Calculated properties

crystal & space group & case & theory & remark & result \\
\hline
α-Al2O3 & R-3c & C on O's site next to Zn on Al's site, charge +2, spin 1/2, about C1 symmetry, nucleus: O with 1 C at 1.41 Å and 2 Al at 1.88 to 1.98 Å, 1.41 Å from the atom with the most spin & r2SCAN on HSE06 geometries & in a test radical the isotropic part was over 25% off the all-electron value & isotropic ¹⁷O HFCC -17.2 MHz; ¹⁷O anisotropic hfi parameter (A∥ − a)/2 -14.7 MHz \\
reaction HfCp2(NH)Cl2* → HfCp2(NH)Cl* + Cl* on Hf/N-terminated HfN(100) & - & - & rev-vdW-DF2 & the saddle has no imaginary mode on a rigid slab & Hf-Cl bond length in the transition state (breaking bond) 3.61 Å; net Bader charge on the adsorbate in the activated complex -2.30 e; zero-point vibrational energy correction to the forward reaction barrier -0.07 eV \\
Ti2AlN & P6_3/mmc, no. 194 & O bound to the Ti vacancy, O neighboring 3 Al and 1 Ti, vacancy creation included, reference states: O2(g) for added O, elemental titanium for removed Ti & DFT (r2SCAN) & not checked against measurements & energy of solution ΔE_sol (ZPE not included) -0.33 eV; zero-point-corrected energy of solution ΔE_sol -0.29 eV \\
reaction of adsorbed Ru(hfac) with adsorbed H giving adsorbed Ru and adsorbed Hhfac on Ru(0001) & - & Hhfac: hexafluoroacetylacetone (enol), hfac: hexafluoroacetylacetonate & rev-vdW-DF2 & the barrier may be far too high, as the path may not begin at the reactant's lowest pose; an earlier saddle may be higher & Ru-O bond length in the transition state (breaking bond) 2.65 Å; net Bader charge on the adsorbate in the activated complex -1.16 e \\